When Mg2SnS4 (orthorhombic, Pnma) is measured, the density is 3.237 g/cm³ (single crystal, calculated from X-ray cell). With r²SCAN, we obtain for Mg2SnS4 [I-4] a density ρ of 2.82 g cm⁻³ and a formation energy with respect to competing phases of 70 meV per atom. With r²SCAN, from the optical spectrum, we obtain for LuAlB4 [Cmmm] a plasma frequency ωp of the free electrons of 4.43 eV. Calculations on Ca2Cu2I [P-6m2] with GGA-PBEsol yield a ρel-ph (T = 300 K, lowest-resistivity direction) of 11.82 μΩ cm, a resistivity anisotropy ρ_max/ρ_min of 74.60, a phonon-limited electrical resistivity at 77 K from the Ziman formula of 3.31 μΩ cm, a temperature coefficient of resistivity (TCR) due to electron-phonon scattering at 300 K of 0.35 % per K, an electron momentum relaxation time at 300 K (Drude model) of 17.5 fs and a plasma frequency (PBEsol) of 3.99 eV. With r²SCAN, we obtain for SrNi2P4 [Fddd] a volume per atom of 17 Å^3/atom. Calculations on CaCuI3 [C2/m] with r²SCAN+rVV10 yield a volume per atom of 35 Å^3/atom. Calculations on K2TeF6 [P-3] with HSE yield a calculated energy gap of 4.6 eV. With GGA-PBEsol, we obtain for CoGe2 [Fm-3m] a ρel-ph (T = 300 K, lowest-resistivity direction) of 17.97 μΩ cm, a resistivity anisotropy ρ_max/ρ_min of 1.00 and a ρ(300 K) for 8 nm × 8 nm wire of 28.8 μΩ cm. With r²SCAN, we obtain for Nb2Si [I4/mcm] a volume per atom of 16 Å^3/atom.